DFT results

With CCSD(T)//ωB97X-D3(BJ), we obtain for the gas-phase ion-pair formation e⁻ + acnac → CH3C(O)CHC(CH3)N⁺ (rearranged) + CH3⁻ + e⁻ (parent molecule: the neutral radical of the 4-methylamino-3-penten-2-onato ligand) (remark: not checked against measurements) a thermochemical threshold energy at 0 K of 8.84 eV. Calculations on the reaction H₂O + SiCl₃(OH) → HCl + SiCl₂(OH)₂ in aqueous solution (undissociated solutes at 1 mol L⁻¹ in pure water, no explicit solvent molecules) with ωB97M-V/C-PCM//B3LYP-D4 (remark: checked against only a few measurements) yield a Gibbs energy of reaction at 25 °C of -29.3 kJ/mol. With HSE06-D3(BJ)//r2SCAN+rVV10, we obtain for the reaction Si (adatom) + Ga (top layer) → Si (top layer) + Ga (adatom) (an adatom's exchange into the top layer) on clean (11-20) face of GaN (slab model with a 1.14 nm² lateral cell) (remark: not checked against measurements) a reaction energy of -2.20 eV. With r²SCAN, we obtain for an In atom (neighbours O at 2.10, 2.20, 2.23, 2.24 and 2.41 Å; H at 1.80 Å; nearest metal Zn at 3.09 Å; 1.8 Å from the defect) at an O vacancy holding one H (charge -1; as H on metal; the missing O was bonded to 3 In and 1 Ga; nearest metals Ga at 1.5 Å, Zn at 1.9 Å, Ga at 2.2 Å, Zn at 3.2 Å and Ga at 3.3 Å) in amorphous InGaZnO4 (remark: not checked against measurements; a learned potential made the glass; metals trap two of the electrons, and in HSE06 such forms are almost never as stable as charge +1; without the cell's charged background, about 0.2 eV higher per unit of positive charge; with the core hole its sign may differ) an initial-state In 1s binding-energy shift (relative to its element's mean in the defect-free film) of -0.07 eV and an initial-state In 1s binding-energy shift (relative to the same atom without the defect) of 0.16 eV. With r2SCAN+rVV10, we obtain for HfCl4 adsorbed on a full inhibitor layer of bis(dimethylamino)dimethylsilane (bound by SiMe2(NMe2)2 + H* → SiC4H12N* + C2H7N; 2.0 per nm²), less one molecule per cell, on β-Si3N4(0001) with 6.0 OH and 6.0 NH per nm² (1.50 nm² cell) (remark: the slab has a lower form) a shortest distance from the molecule's Cl to the surface's H of 2.35 Å, a shortest distance from the molecule's Hf to the surface's O of 1.98 Å, a height of the precursor's Hf above the undisturbed layer's top heavy atom of -0.9 Å and a net Bader charge of the adsorbed molecule of -0.16 e. With r2SCAN+rVV10, we obtain for rutile TiO2 with 3 Si for Ti in 8 formula units (one quasi-random cell, stress-free, space group P-1, the ideal rutile cell's axes a ≤ b) (remark: this method missed its lab check; functionals give different space groups; undoped rutile TiO2 comes out much too soft) a soft-mode frequency along a of 106 cm-1, a soft-mode frequency along b of 106 cm-1, a soft-mode frequency along c of 202 cm-1, a soft-mode share of the ionic permittivity along a of 0.35, a soft-mode share of the ionic permittivity along b of 0.47 and a soft-mode share of the ionic permittivity along c of 0.11. Calculations on the reaction OctPO3H2 → C8H18O3P* + H* (by O-H scission, opening one of the surface's Si-O bonds; OctPO3H2 = octylphosphonic acid) on amorphous SiO2 with 4.1 OH per nm² (2.90 nm² cell, gas at 10 Pa) with transition-state theory on rev-vdW-DF2//r2SCAN+rVV10 (remark: this method missed its lab check on sticking probabilities; a lower path may exist; one patch of a glass that a learned potential made; the slab has a lower form) yield a Arrhenius activation energy of the reaction from the adsorbed state (250 °C) of 0.73 eV, a log10 of the rate constant of the reaction from the adsorbed state in s⁻¹ (250 °C) of 5.0, a log10 of the reverse rate constant in s⁻¹ (250 °C) of 6.7 and a log10 of the forward rate per site in s⁻¹, ignoring the reverse reaction (250 °C) of 3.4. With GGA-PBEsol, we obtain for wurtzite GaN with Ca on 16.7% of the cation sites and Sn on 16.7% of the cation sites (stress-free, one quasi-random Ga32Ca8Sn8N48 cell) (remark: not checked against measurements; the gap is narrow, which makes responses unsure) a static permittivity perpendicular to c (at fixed strain) of 11.98 and a static permittivity along c (at fixed strain) of 13.70. With r2SCAN ΔSCF on r2SCAN+rVV10 geometries, we obtain for a Cl atom (bonded to 3 Cu of the surface) of reacted POCl3 (split into Cl2OP (on Cu) and Cl (on Cu)) on adsorbate-free Cu (111) facet (1.14 nm⁻² coverage) (remark: not checked against measurements; other products may be lower) a core-level Cl 2p3/2 binding-energy shift (relative to Cl bonded to P in gaseous POCl3, after adding the adsorbate-free surface's work function) of -4.07 eV, an initial-state part of the Cl 2p3/2 shift (relative to Cl bonded to P in gaseous POCl3, after adding the adsorbate-free surface's work function) of -0.89 eV and a final-state (screening) part of the Cl 2p3/2 shift (relative to Cl bonded to P in gaseous POCl3, after adding the adsorbate-free surface's work function) of -3.18 eV. Calculations on H₃O⁺ attack on Si(SiH₃)F₂-SiH₃ (a molecular model of silicon) in water with hydrolysis of the Si–Si bond (extra explicit H2O: 3, etchant: 1 mol/L, pathway: direct, no adduct) with ωB97M-V/SMD//B3LYP-D4 (remark: this method missed its lab check; probably too high, as the hydronium must stay beside the bond) yield a Gibbs energy of the reactant complex relative to the separated reactants (25 °C) of 36.7 kJ/mol, a Gibbs energy of the transition state relative to the separated reactants (Si-O forms, Si-Si breaks and H transfer, 25 °C) of 150.3 kJ/mol and a Gibbs energy of the product complex relative to the separated reactants (25 °C) of -76.0 kJ/mol. With HSE06, we obtain for an Oᵢ center in ordered Hf₀.₅Zr₀.₅O₂ [Pc] (polar orthorhombic phase, Hf and Zr in alternate (001) planes, charge +1, spin 1/2, about C1 symmetry, nucleus: O with 2 Hf at 2.06 to 2.16 Å and 1 Zr at 2.14 Å, 2.54 Å from the atom with the most spin) (remark: this charge is never the stable one) an isotropic ¹⁷O hyperfine coupling a of -8.62 MHz, an axial ¹⁷O hyperfine coupling b (A∥ = a + 2b) of -5.99 MHz, a quadrupole coupling eQVzz/h of ¹⁷O of 2.32 MHz, a field-gradient asymmetry η of 0.23, a net spin on the atom (in its Voronoi cell) of 0.034 electrons and a net s spin on the atom (in its PAW sphere) of 0.001 electrons. Calculations on the surface reaction C₂H₂* + O* ⟶ CHC* + OH* on the Ru(10-15) slab with RPBE//rev-vdW-DF2 (remark: not checked against measurements) yield a reaction energy (each species adsorbed separately) of -0.21 eV. Calculations on Pt(MeCp)Me3 adsorbed on hydroxylated hexagonal La2O3(0001), with 10.0 OH per nm² (associative (non-dissociative) adsorption at 0.83 nm⁻²) with r2SCAN+rVV10 (remark: one of several forms of this termination; the surface is metastable, as it has a lower form) yield a deformation energy of the surface of 0.03 eV, a deformation energy of the adsorbate of 0.03 eV, an interaction energy of the deformed adsorbate and surface of -0.88 eV and a nonlocal dispersion term of the adsorption energy of -0.54 eV. Calculations on the aqueous conversion of [Hf(C2F3O2)(OH)3(H2O)2] (distorted octahedral, singlet, ligand bound by 1 carboxyl O) to [Hf(C2F3O2)(OH)3(H2O)3] (capped octahedral, singlet, ligand bound by 1 carboxyl O) (balanced by liquid water; ligand, in any protonation state: trifluoroacetate) with PBE0-D3(BJ)/SMD//B3LYP-D4 with no outer waters (remark: not checked against measurements) yield a standard Gibbs energy change at 25 °C of 29.7 kJ/mol. With GGA-PBEsol, we obtain for Hf₀.₅Zr₀.₅O₂ with the monoclinic P21/c structure, Cd acceptors on 6.25% of the cation sublattice, O-site vacancies (3.12%) providing charge compensation (zero external stress, random alloy modelled by one Hf₁₅Zr₁₅Cd₂O₆₂ SQS) (remark: not checked against measurements) a mean optical permittivity of 5.07. With LAK on r2SCAN geometries, we obtain for an O atom (bonded to 2 Ga and 1 Zn at 1.83 to 2.02 Å) in a-In–Ga–Zn–O with cation ratio In:Ga:Zn = 1:2:1 (defect-free quenched configuration #2) (remark: such values missed their lab check; a learned potential made the glass) a quadrupole coupling C_Q of ¹⁷O of 4.32 MHz. With detailed balance with unit sticking on rev-vdW-DF2, we obtain for the acetylacetonate species Zn(C₂H₅)(acac) adsorbed on the (0001) face of cobalt (acac: acetylacetonate) (remark: this method missed its lab check on binding energies; a bond is so stretched that an adsorbate may be little more than its pieces; some starts fell apart, so it may be short-lived) a log10 of the desorption rate constant in s⁻¹ (200 °C) of 0.4, a log10 of the desorption rate constant in s⁻¹ (300 °C) of 3.7 and a log10 of the desorption rate constant in s⁻¹ (400 °C) of 5.9. Calculations on a Pca2_1 ZrO₂ (001) slab in vacuum (6 cation layers) (polar c axis, 2 HF adsorbed on each surface per 27 Å² cell, surfaces labeled by the as-cut polarization) with r2SCAN+rVV10 (remark: not checked against measurements; the film left that phase as it relaxed, and what it became depends on the search) yield a change from the bulk in the spacing between cation layers 1 and 2 (counted from the polarization's positive face) of 10.2 %, a change from the bulk in the spacing between cation layers 2 and 3 (counted from the polarization's positive face) of -7.6 %, a change from the bulk in the spacing between cation layers 3 and 4 (counted from the polarization's positive face) of 10.9 %, a change from the bulk in the spacing between cation layers 4 and 5 (counted from the polarization's positive face) of -7.5 % and a change from the bulk in the spacing between cation layers 5 and 6 (counted from the polarization's positive face) of 10.1 %. With r²SCAN, we obtain for an O atom (bonded to 4 Ga; 3.04 Å from the defect) at interstitial H (charge -1; as H on metal; nearest metals Ga at 1.5 Å, Ga at 2.0 Å, Ga at 3.2 Å, Zn at 3.3 Å and Ga at 3.6 Å) in non-crystalline Ga-Zn oxide of metal composition Ga:Zn = 5:1 (remark: such values missed their lab check; a learned potential made the glass; usually not the lowest form at this charge; includes a lasting rearrangement of the glass) a quadrupole coupling C_Q of ¹⁷O of 2.98 MHz and a field-gradient asymmetry η of 0.47. Calculations on the WF₂Cl₃ + Cl⁺ + 2e⁻ channel in the electron ionization of gas-phase WF₂Cl₄ with B2GP-PLYP-D3(BJ)//ωB97X-D3(BJ) (remark: not checked against measurements) yield a thermochemical threshold energy at 0 K of 15.43 eV. With B2GP-PLYP-D3(BJ)//ωB97X-D3(BJ), we obtain for the gas-phase dissociative ionization e⁻ + Rh(EtCp)(cod) → Rh(EtCp)⁺ + cod + 2 e⁻ (cod: 1,5-cyclooctadiene) (remark: not checked against measurements) a thermochemical threshold energy at 0 K of 10.42 eV. Calculations on the gas-phase proton-transfer reaction NbI₅ + HCl → NbClI₄ + HI with transition-state theory with Eckart tunneling on PBE0-D3(BJ)//ωB97X-D3(BJ) (remark: the same calculation in ωB97M-V missed its lab check on rates) yield a log10 of the rate constant in cm³ molecule⁻¹ s⁻¹ (100 °C, high-pressure limit) of -15.3, a log10 of the rate constant in cm³ molecule⁻¹ s⁻¹ (200 °C, high-pressure limit) of -14.9, a log10 of the rate constant in cm³ molecule⁻¹ s⁻¹ (300 °C, high-pressure limit) of -14.6 and a log10 of the rate constant in cm³ molecule⁻¹ s⁻¹ (400 °C, high-pressure limit) of -14.3. Calculations on an isolated pair of neutral Ga and I atoms (lowest electronic state found, head-on collision, by centre-of-mass energy) with scalar-relativistic MP2 (remark: not checked against measurements) yield a distance of closest approach (at 1 eV) of 1.877 Å, a distance of closest approach (at 3 eV) of 1.801 Å, a distance of closest approach (at 10 eV) of 1.635 Å, a distance of closest approach (at 30 eV) of 1.410 Å, a distance of closest approach (at 100 eV) of 1.129 Å and a distance of closest approach (at 300 eV) of 0.894 Å. Calculations on gaseous SnF2(OH)2⁻ (doublet, anion of: difluorodihydroxotin) with ωB97X-D3(BJ) yield a Sn-F distance (center to ligand) of 2.042 Å, a Sn-O distance (center to ligand) of 1.999 Å, a F-Sn-F angle of 172 degrees, a smallest F-Sn-O angle of 90 degrees, a largest F-Sn-O angle of 94 degrees and a O-Sn-O angle of 108 degrees.